{"formula": "trigonal Ni3PtO8", "sg": "P-3m1", "xc": "r2SCAN+rVV10", "remark": "doubtful: it includes the strain energy of another functional's geometry", "mixing energy relative to NiO2 and PtO2 in the P-3m1 structure [meV per atom]": 23.74}